| formula | space group | functional | formation enthalpy [eV/atom] |
|---|---|---|---|
| HfTlCsF6 | P3m1, #156 | PBEsol | -3.21 |